First-principles data

At the r²SCAN level, a slab model of the (101̄0) surface of vanadium molybdenum silicide VMoSi (thickness ≈ 12 Å, indices referred to the ordered cell, Hf substituted for the outermost V) shows a density of states within about 0.2 eV of the Fermi level of 0.542 states/eV per atom.
At the LDA level, the (1 0 0) surface of platinum zinc silicide Pt₇ZnSi₂ (No. 139) (slab thickness = 7.9 Å) shows a density of states within about 0.2 eV of the Fermi level of 0.617 states/eV per atom.
According to r²SCAN, the (10-10) surface of LaNi2In (R-3m) (7.7 Å film) has a density of states within about 0.2 eV of the Fermi level of 0.653 states/eV per atom.
At the PBEsol level, the (1 1 0) surface of Sr-Ca-Zn compound Sr₅CaZn₄ (No. 123) (slab thickness = 5.4 Å) (remark: doubtful) shows a density of states within about 0.2 eV of the Fermi level of 0.846 states/eV per atom.
At the TASK level, the Mo-Fe compound MoFe₄ (No. 139) (remark: doubtful) shows a density of states within about 0.2 eV of the Fermi level of 0.775 states/eV per atom, a spin polarisation near the Fermi level of -21.92 % and a largest spin moment on one atom of 2.834 μB.
At the SCAN+rVV10 level, the V-Co-Al compound VCo₄Al₅ (No. 123) shows a density of states within about 0.2 eV of the Fermi level of 0.410 states/eV per atom.
At the MS0 level, the tungsten boride W₄B₃ (No. 12) shows a density of states within about 0.2 eV of the Fermi level of 0.428 states/eV per atom.
According to N12, the (101̄0) surface of yttrium tantalum nitride YTaN₂ (No. 166) (slab thickness = 4.6 Å) has a density of states within about 0.2 eV of the Fermi level of 0.335 states/eV per atom.
At the r²SCAN level, the (112̄0) surface of Mg-Zn-Ga compound MgZnGa (No. 187) (slab thickness = 13.0 Å) shows a density of states within about 0.2 eV of the Fermi level of 0.358 states/eV per atom.
According to HSE06, the (0 1 0) surface of calcium aluminum silicide Ca₃Al₂Si₂ (No. 71) (slab thickness = 6.7 Å) has a density of states within about 0.2 eV of the Fermi level of 0.434 states/eV per atom.
According to r2SCAN+rVV10, the (101̄1) surface of V-W-Mo compound V₂WMo₂ (No. 166) (slab thickness = 10.8 Å) has a density of states within about 0.2 eV of the Fermi level of 0.795 states/eV per atom.
According to LDA, the (3 1 1) surface of bcc Ta (slab thickness = 3.5 Å) has a density of states within about 0.2 eV of the Fermi level of 1.479 states/eV per atom.
At the TM level, the (101̄0) surface of Ca-Zn-Al compound Ca₂Zn₃Al (No. 194) (slab thickness = 14.5 Å) (remark: doubtful) shows a density of states within about 0.2 eV of the Fermi level of 0.374 states/eV per atom.
According to r2SCAN+SOC, the (0 0 1) surface of Sr-La-Co compound SrLaCo (No. 63) (slab thickness = 7.9 Å) has a density of states within about 0.2 eV of the Fermi level of 1.130 states/eV per atom.
At the AM05 level, the (112̄0) surface of Ba-Mg-Au compound BaMg₂Au (No. 160) (slab thickness = 9.6 Å) shows a density of states within about 0.2 eV of the Fermi level of 0.711 states/eV per atom.
According to rVV10, a 2D sheet of TaMoS₂Se₂ (No. 26) (1-layer-thick film) has a density of states within about 0.2 eV of the Fermi level of 0.561 states/eV per atom.
At the r2SCAN+SOC level, the (1 0 0) surface of Sr-La-Ag compound SrLa₅Ag₆ (No. 65) (slab thickness = 8.0 Å) shows a density of states within about 0.2 eV of the Fermi level of 0.951 states/eV per atom.
At the HSE06 level, the (110) surface of Pd4Au3 (Immm) (11.4 Å film) shows a density of states within about 0.2 eV of the Fermi level of 0.638 states/eV per atom.
At the vdW-DF2 level, the titanium manganese antimonide TiMn₂Sb (No. 225) shows a density of states within about 0.2 eV of the Fermi level of 0.715 states/eV per atom, a mean Fermi velocity of 2.147 10⁵ m/s, a spin polarisation near the Fermi level of -75.00 % and a largest spin moment on one atom of 0.581 μB.
According to vdW-DF3-opt2, the (1 1 0) surface of zirconium titanium niobium nitride Zr₂TiNbN₄ (No. 99) (slab thickness = 4.4 Å) has a density of states within about 0.2 eV of the Fermi level of 0.605 states/eV per atom.
At the vdW-DF level, the (10-11) surface of Ba4Zn2In (R-3m) (14.6 Å film) shows a density of states within about 0.2 eV of the Fermi level of 0.768 states/eV per atom.
According to HSE03, the (10-10) surface of Y3RuAl3Sn2 (P-62m) (6.2 Å film) has a density of states within about 0.2 eV of the Fermi level of 0.682 states/eV per atom.
At the vdW-DF3-opt2 level, the (0 0 1) surface of delta-Cr (slab thickness = 12.9 Å) shows a density of states within about 0.2 eV of the Fermi level of 1.087 states/eV per atom.
At the MS-B86bl level, the iron tin germanide Fe₃SnGe (No. 166) shows a density of states within about 0.2 eV of the Fermi level of 0.374 states/eV per atom, a spin polarisation near the Fermi level of 29.49 % and a largest spin moment on one atom of 2.113 μB.
According to rev-vdW-DF2, a 2D sheet of niobium tin sulfide NbSnS₄ (No. 12) (1-layer-thick film) has a density of states within about 0.2 eV of the Fermi level of 0.467 states/eV per atom.
At the PBEsol level, the Ag-Cu-Al compound AgCuAl₃ (No. 164) shows a density of states within about 0.2 eV of the Fermi level of 0.277 states/eV per atom.
At the HSE06 level, the (11-20) surface of CaPdAgZn (R3m) (4.4 Å film) shows a density of states within about 0.2 eV of the Fermi level of 0.289 states/eV per atom.
According to r²SCAN, the (0 0 1) surface of Ca-Mg-Rh compound Ca₈Mg₂Rh (No. 12) (slab thickness = 20.1 Å) has a density of states within about 0.2 eV of the Fermi level of 0.901 states/eV per atom.
According to r2SCAN+D3(BJ), the (101̄0) surface of Y₂NO (No. 166) (slab thickness = 9.8 Å) has a density of states within about 0.2 eV of the Fermi level of 0.256 states/eV per atom.
According to PBEsol, the (0 0 1) surface of Fe-Pt-Ni compound Fe₂Pt₂Ni₅ (No. 12) (slab thickness = 12.5 Å) has a density of states within about 0.2 eV of the Fermi level of 1.072 states/eV per atom, a spin polarisation near the Fermi level of -64.52 % and a largest spin moment on one atom of 2.942 μB.
At the HSE12 level, the (1 0 0) surface of Ba-Sr-Pd compound Ba₂Sr₃Pd (No. 71) (slab thickness = 8.8 Å) shows a density of states within about 0.2 eV of the Fermi level of 0.624 states/eV per atom.
According to LDA, the (110) surface of IrCoPtAl (P4mm) (5.9 Å film) has a density of states within about 0.2 eV of the Fermi level of 1.159 states/eV per atom, a spin polarisation near the Fermi level of -52.50 % and a largest spin moment on one atom of 1.931 μB.